First-principles data

When monoclinic Pt₅Ge₂Si₃ (space group C2/m) is calculated with PBEsol, the mean distance from the Pt site to its first shell of neighbours is 2.947 Å.